Calculated properties

Sr6Ni (Pnma) by DFT (r2SCAN) => volume 48 Å³ per atom
defect chalcopyrite CdGa2S4 by r2SCAN+U => calculated least direct gap 2.73 eV; vs expt.: smallest direct gap 3.44 eV (optical absorption)